Computed values

* KMgSbTe3 (P21/m): r²SCAN+rVV10 magnetic moment per atom 0.0 μB per atom